DFT results

Calculations on a surface Mo atom (bonded to H and 10 Mo, and to Si of the adsorbate; level with the adsorbate-free surface's top heavy atom; one of 3 alike) beside the adsorbed product of the step SiH2* → SiH* + H* (earlier: SiH4 dissociates at its bond to H, then the fragment gives H to the face) on uncovered (110) face of molybdenum (adsorbate coverage of 0.89 per nm²) with r2SCAN on r2SCAN+rVV10 geometries (remark: the product may have lower forms) yield a Q_Bader of Mo (ground state) of 0.13 e, a q_Bader(Mo) with the core hole (hole charge included) of -0.36 e and a difference between the highest and lowest initial-state Mo 3d5/2 shifts of like atoms of 0.16 eV.
With ωB97M-V//r2SCAN+rVV10, we obtain for the reaction O-H* + RuCpEt(CO)2 → O-Ru(C5H5)(CO)2* + C2H6 (RuCpEt(CO)2 = dicarbonyl(cyclopentadienyl)(ethyl)ruthenium) at a full inhibitor layer of bis(dimethylamino)dimethylsilane (bound by SiMe2(NMe2)2 + H* → SiC4H12N* + C2H7N; 0.7 per nm²) on SiOCH, modeled as methylated amorphous SiO₂ with 2.8 Si-CH₃ and 1.4 OH per nm² (lateral cell area: 1.45 nm²) (remark: not checked against measurements; one patch of a glass that a learned potential made; the separated products may be too high; the slab may have a lower form) a ΔE, separated reactants → separated products of -0.03 eV.
With r2SCAN+rVV10, we obtain for a periodic stack of TiO₂ and HfO₂ (101) layers sharing one rutile lattice (m = 2 and n = 1 cation layers, stress σ = 0, SG P21/c, parent rutile basis) (remark: this method missed its lab check; the rutile cell can't hold a distortion that may lower it; undoped rutile TiO2 comes out much too soft) a frequency of the soft mode polarized along a of 67 1/cm, a soft-mode frequency ωs in the b direction of 58 1/cm, a soft-mode frequency along the c axis of 67 1/cm, an a-axis soft-mode contribution normalized to the a-axis ionic dielectric constant of 0.35, a fraction of the b-axis ionic permittivity due to the soft mode of 0.58 and a relative weight of the soft mode in the phonon part of the permittivity (E ∥ c) of 0.49.
Calculations on the GeI + O⁻ channel of DEA to gaseous GeOI with ωB97M-V//ωB97X-D3(BJ) (remark: not checked against measurements) yield a thermochemical threshold at 0 K of 2.58 eV.
With r2SCAN on r2SCAN+rVV10 geometries, we obtain for an F atom (bonded to W; F-W 1.87 Å) of intact adsorbed WF6 on clean AlN(101̄0) surface (adsorbate coverage of 1.08 per nm²) (remark: partly dissociated, with a bond stretched by over 18%; at best metastable, as a reacted form is lower; less sure, as electrons probably drifted into a level that the hole pulls down) a q_Bader(F) with the core hole (hole charge included) of 0.06 e and a number of electrons gained by the adsorbate on core-hole formation from Bader analysis, which overestimates the charge transfer of 0.47.
With r2SCAN+rVV10, we obtain for one N2 molecule in amorphous Si2N2O (at one cell's bottleneck, in a ring of 5 Si, 4 N and 1 O atoms, centred 1.04 Å from the nearest atom of the undisturbed glass, closest contact N to O 2.19 Å, at the transition state) (remark: a learned potential made the glass; for the intact gas, which may also react with the glass) a molecular Bader charge of -0.18 e, a bond length of the molecule of 1.120 angstrom, a max. atomic displ. (host atoms) of 1.15 angstrom and a distortion energy of the glass matrix of 3.25 eV.
With r²SCAN, we obtain for interstitial Br in zinc-blende SiGe (F-43m) (an ordered alloy, in the lowest form on its migration path) (remark: a rival form or path lies close; not checked against measurements) a lowest principal value of the elastic dipole tensor for q = +1, EF = E_VBM (positive = expansive) of 6.1 eV, a middle eigenvalue of the elastic dipole tensor, charge state +1, EF at the valence band maximum (positive for lattice expansion) of 8.4 eV and a maximum eigenvalue of the elastic dipole tensor Pij for q = +1 and EF = E_VBM (positive = expansive) of 31.0 eV.
Calculations on GaN in the P63mc structure containing 9.2×10²⁰ selenium impurities per cubic centimeter on 2.08% of the nitrogen lattice positions (neutral dopants in a periodic supercell, undoped r2SCAN lattice parameters, without SOC) with TASK on r2SCAN geometries (remark: not checked against measurements) yield a height of the Fermi level above the conduction band bottom for rigid-band doping of the pure crystal to the same free-electron density of 1.155 eV and a Fermi-level density of states N(EF) for the same number of electrons in rigid host bands of 1.6e+21 per eV per cm³.
Calculations on B on Zn's site in zinc-blende ZnSe (F-43m) with r2SCAN with HSE06 band edges (remark: this method missed its lab check) yield a highest thermodynamically stable charge state of 1 e and a q_min (lowest stable charge state) of 0.00 e.
With HSE06-D3//r2SCAN+rVV10, we obtain for bare m-ZrO₂(1̄11) with adsorbed SF₆ (non-dissociative adsorption, θ = 0.75 nm⁻²) (remark: not checked against measurements) an adsorption energy (negative if bound) of -0.40 eV.
With HSE06-D3(BJ)//r2SCAN+rVV10, we obtain for an inhibitor layer of butanethiol (bound by BuSH + OH* → C4H9S* + H2O) on Si(100)(2×1) saturated with one OH/H pair per dimer (all OH on one side of the row) (lateral cell area: 1.18 nm²) (remark: r2SCAN+rVV10 missed its lab check on layers' densities and losses; this layer may not form) a ΔE per molecule added, θ = 0 → 0.8 nm⁻² of -0.40 eV, a ΔE per molecule added, θ = 0.8 → 1.7 nm⁻² of -0.41 eV, a ΔE per molecule added, θ = 1.7 → 2.5 nm⁻² of -0.30 eV and a ΔE per molecule added, θ = 2.5 → 3.4 nm⁻² of -0.27 eV.
With scalar-relativistic Hartree-Fock, we obtain for an isolated pair of neutral Ar and I atoms (lowest electronic state found, spin-unrestricted) (remark: unlike r2SCAN's) a Nα − Nβ at R = 0.25 Å of 3, a Nα − Nβ at R = 0.4 Å of 3 and a Nα − Nβ at R = 0.45 Å of 3.
Calculations on the aqueous conversion of [Cu(CH3O3S)(H2O)3] (roughly tetrahedral, singlet, ligand bound by 1 sulfuryl O) to [Cu(CH3O3S)(H2O)] (linear, singlet, ligand bound by 1 sulfuryl O) (balanced by liquid water; ligand, in any protonation state: methanesulfonate) with ωB97M-V/SMD//B3LYP-D4 with no outer waters (remark: not checked against measurements) yield a standard Gibbs energy change (ΔG°, 25 °C) of -10.8 kJ/mol.
With B2GP-PLYP-D3(BJ)//ωB97X-D3(BJ), we obtain for the gas-phase dissociative ionization e⁻ + MoOCl(NEt2) → MoCl(NEt2)⁺ (rearranged) + O + 2 e⁻ (remark: not checked against measurements; a ground state's spin is unsure) a thermochemical threshold at 0 K of 13.37 eV.
With scalar-relativistic ωB97M-V, we obtain for an isolated pair of neutral P and Cl atoms (lowest electronic state found, relative to the separate atoms) (remark: not checked against measurements) an interatomic potential energy U(r) at r = 1 Å of 72.76 eV, an interatomic potential energy U(r) at r = 1.1 Å of 45.66 eV, an interatomic potential energy U(r) at r = 1.2 Å of 27.27 eV, an interatomic potential energy U(r) at r = 1.3 Å of 15.27 eV, an interatomic potential energy U(r) at r = 1.4 Å of 7.597 eV and an interatomic potential energy U(r) at r = 1.5 Å of 2.786 eV.
With r2SCAN-D4//ωB97X-D3(BJ), we obtain for the gas-phase oxidative-addition pathway from RhCl(CO) + HCl to RhHCl₂(CO) (remark: the same calculation in ωB97M-V missed its lab check on transition metals' reaction enthalpies) a reaction enthalpy ΔHr (298 K) of -129.9 kJ/mol.
Calculations on the reaction RuO4 → RuO4* (in which the surface's Si-N bond parts) at a full inhibitor layer of HCOOH (bound by HCOOH + NH2* → CHO2* + NH3; 4.3 per nm²), less one molecule per cell, on amorphous Si3N4 with 4.3 NH2 and 4.3 NH per nm² (1.16 nm² cell, gas at 10 Pa) with transition-state theory on r2SCAN+rVV10 (remark: not checked against measurements; a higher saddle may lie on the way; from a constrained structure, not a true saddle; its edge-sharing tetrahedra may be unusually reactive; one patch of a glass that a learned potential made; the slab has a lower form; with estimated vibrations) yield a log10 of the forward prefactor in s⁻¹ at 250 °C, with the adsorbed state as the initial state of 12.3 and a decadic logarithm of the rate coefficient in s⁻¹ for reaction out of the adsorbed state at 250 °C of -11.9.
Calculations on Rh(acac)3 adsorbed on Rh(111) precovered with 10.2 Si per nm² (1.57 nm² cell, acac: acetylacetonate) with r2SCAN+rVV10//rev-vdW-DF2 (remark: the same calculation in rev-vdW-DF2 missed its lab check on clean surfaces; the slab's lower magnetic state isn't used) yield an adsorption energy E_ads (negative = bound) of -2.62 eV and a change in adsorption energy relative to the clean surface (positive = weaker binding) of 0.65 eV.
Calculations on gaseous ZnMe2(NMe3) (name: dimethyl(trimethylamine)zinc) with r2SCAN-D4//ωB97X-D3(BJ) (remark: not checked against measurements) yield a vertical IE of 8.14 eV and an adiabatic ionisation potential (AIP) of 7.25 eV.
With rev-vdW-DF2, we obtain for solid Si12H12O18 (SMILES O1[SiH]2O[SiH]3O[SiH]4O[SiH]1O[SiH]1O[SiH](O2)O[SiH]2O[SiH]5O[SiH](O[SiH](O2)O3)O[SiH](O[SiH](O5)O1)O4) (orthorhombic molecular crystal in Pbca with 8 formula units in the unit cell) a volumetric mass density of 1.866 g/cc, a shortest lattice parameter of 14.346 angstrom, a second largest of the lattice parameters a, b and c of 15.103 angstrom and a longest lattice parameter of 20.939 angstrom.
With optB88-vdW//rev-vdW-DF2, we obtain for the dissociation of adsorbed TiBr into adsorbed Ti and adsorbed Br on the Si-terminated (111) surface of C54 TiSi₂ (remark: this method puts whole depositions too far uphill) a surface reaction energy ΔE, each adsorbate in its own cell of 1.09 eV.
Calculations on SiBr₄/HfSi(210) (Si termination, lattice parameters b < c < a) with detailed balance with unit sticking on rev-vdW-DF2 (remark: this method missed its lab check on binding energies) yield a log10(k_des/s⁻¹) at 200 °C of 7.3, a log10(k_des/s⁻¹) at 300 °C of 8.8 and a log10(k_des/s⁻¹) at 400 °C of 9.8.
With r2SCAN with HSE06 band edges, we obtain for a substitutional Nb impurity at the Ge site in tetragonal ordered Ge₀.₂₅Si₀.₇₅ (No. 115) (alloy with ordered site occupancies) (remark: a charge may not be stable; such peaks were too low in GaN; this method missed its lab check on levels) an emission peak energy for radiative hole capture in charge state -1 of 0.47 eV.
Calculations on a neutral Ta-site vacancy in hexagonal tantalum diboride (TaB₂) (No. 191) (Δμ_Ta = 0 relative to the pure element) with r²SCAN (remark: not checked against measurements; the real crystal is probably full of vacancies, unlike this ideal one) yield a ΔEf of 0.06 eV.
Calculations on the gas-phase dissociative electron attachment e⁻ + SiCl(OMe)3 → Si(OMe)3 + Cl⁻ with B2GP-PLYP-D3(BJ)//ωB97X-D3(BJ) (remark: not checked against measurements) yield a thermochemical threshold at 0 K of 1.60 eV.
Calculations on the gas-phase dissociative ionization e⁻ + ZnMe(SiH3) → Zn(SiH3) + CH3⁺ + 2 e⁻ with ωB97M-V//ωB97X-D3(BJ) (remark: not checked against measurements) yield a thermochemical threshold at 0 K of 12.78 eV.
With r²SCAN, we obtain for interstitial C at the Σ11 (113)[1-10] symmetric tilt grain boundary in L12 Al3Sc (solute at its minimum-energy site, area per solute 1.11 nm²) a minimum C-Al distance from the solute of 2.04 angstrom, a minimum C-Sc distance from the solute of 2.20 angstrom, a Bader charge of the C solute of -3.22 e and a C solute Voronoi volume of 9.2 Å³.
Calculations on ZnO in the wurtzite structure ((0001) thin film under +1% biaxial strain) with LDA (remark: not checked against measurements) yield a vL along c at constant D of 6.38 km/s.
Calculations on Zr5AlPb3 (P63/mcm) (r2SCAN structure) with PBEsol + Boltzmann transport with a constant mean free path (remark: the same calculation in r2SCAN missed its lab check; the mean Hall coefficient's sign depends on the scattering that is assumed; so anisotropic that a polycrystal's value can lie far from the mean) yield a single-band carrier concentration at 295 K from the absolute value of the mean RH of 2.65 ×10²² cm⁻³ and a μH/λ at 295 K (mean free path λ in nm) of 1.03 cm² V⁻¹ s⁻¹.
Calculations on a 5-atom Ir cluster on the bare α-Al₂O₃(0001) surface (lowest-energy structure found, unreacted with the surface) with r2SCAN+rVV10 (remark: this method missed its lab check) yield an Eb/n relative to isolated adatoms (positive = attractive) of 2.58 eV, a single-atom removal energy, referenced to an isolated adatom on the surface of 3.30 eV, a formation energy per metal atom (reference: bulk metal) of 2.80 eV, an Eb/n relative to isolated gas-phase atoms (positive = bound) of 4.78 eV and an energy required to break up into separate 3- and 2-atom clusters on the surface of 3.57 eV.
With ωB97X-D3(BJ), we obtain for gaseous Se(SiH3)Cl⁻ (doublet, anion of: chloro(silyl)selenium) a Hirshfeld partial charge on selenium of -0.31 e, a Hirshfeld charge on SiH3 of -0.19 e, a Hirshfeld partial charge on chlorine of -0.50 e, a Hirshfeld Nα − Nβ for the Se atom of 0.67, a Hirshfeld spin population (Nα − Nβ) of the SiH₃ moiety of 0.04 and a Hirshfeld Nα − Nβ for the Cl atom of 0.29.
Calculations on a slab model of the orthorhombic Pbcn Hf₀.₅Zr₀.₅O₂ (011) surface (free-standing, 7 cation layers) (indexing cell: 4.9 × 5.7 × 5.2 Å, cation order: alternating Hf/Zr planes, adsorbates: none) with PBEsol on r2SCAN+rVV10 geometries (remark: not checked against measurements) yield a surface energy per unit area (mean of both faces) of 1.57 J m-2, an energy measured from that of the bulk P21/c monoclinic structure of 682.3 meV per cation, an E(parent bulk) − E(monoclinic P21/c bulk) of 146.2 meV per cation and an abs. face-to-face vacuum-level offset of 0.24 eV.